Crystal, Symmetry, System, Functional, Result
Al2In2PSb3, R3m, "-3% biaxial strain in the (0001) plane, other dimensions held", LAK, density of states within about 0.2 eV of the Fermi level 0.025 states/eV per atom
W3Mo, P4/mmm, -, r2SCAN, resistivity from phonons at 300 K (in the basal plane) 5.873 μΩ cm; resistivity from phonons at 300 K (along c) 5.899 μΩ cm; electron-phonon coupling constant λ 0.279; electrons' mean free path at 300 K 16.67 nm